First-principles data

Compound & Space group & Case & measured & Method & Remark & Result \\
\hline
YMnPdSi$_{2}$ & I-4m2 & (100) slab, 8.0 Å film & - & DFT-PBEsol & doubtful & density of states within about 0.2 eV of the Fermi level 0.732 states/eV per atom; spin polarisation near the Fermi level -1.86 %; largest spin moment on one atom 3.110 μB \\
cobalt digermanide (CoGe$_{2}$) & C2/m & - & CoGe2 (phase not stated): band gap = 0 eV (metallic, no gap) & DFT-HSE06 & - & calculated band gap 0.0 eV \\
InGa$_{3}$Se$_{4}$ & - & Si replacing Ga (site 1 of 3) in a sheet, 16.7% Si & - & SCAN & doubtful & work function 4.0 eV \\
Zr$_{6}$Cu$_{2}$PN & C2/m & - & - & PET-OMAD-S (machine-learned potential) & - & transverse speed of sound in a polycrystal 2.762 km/s; elastic Debye temperature 353.9 K \\